{"formula": "ordered ZnSe₀.₅Te₀.₅", "sg": "No. 122", "xc": "DFT (r2SCAN)", "hole eff. mass (directional harmonic avg.) [m₀]": 0.298, "E − E(P3m1) [meV per atom]": -21.44}
{"formula": "Al3VO4Cl4", "sg": "Fmm2", "xc": "r2SCAN+D3(BJ)", "remark": "doubtful", "hole eff. mass (directional harmonic avg.) [m₀]": 4.288}
{"formula": "MgY2O4", "sg": "Cmce", "xc": "HLE17", "remark": "doubtful", "hole eff. mass (directional harmonic avg.) [m₀]": 2.022}
{"formula": "LuHfNO₂", "sg": "No. 24", "xc": "DFT (r2SCAN)", "hole eff. mass (directional harmonic avg.) [m₀]": 0.969}
{"formula": "pseudocubic Si3P4", "sg": "P-43m", "xc": "DFT (PBEsol)", "remark": "doubtful: the gap is so narrow that the bands may be inverted", "hole eff. mass (directional harmonic avg.) [m₀]": 0.291}
{"formula": "ScCa₂BiO₆", "sg": "No. 146", "xc": "DFT (r2SCAN)", "remark": "doubtful", "hole eff. mass (directional harmonic avg.) [m₀]": 3.058}
{"formula": "AlAgSeS", "sg": "No. 156", "xc": "r2SCAN+SOC", "hole eff. mass (directional harmonic avg.) [m₀]": 0.527}
{"formula": "GaSc4N5", "sg": "I-4", "xc": "optPBE-vdW", "hole eff. mass (directional harmonic avg.) [m₀]": 2.755}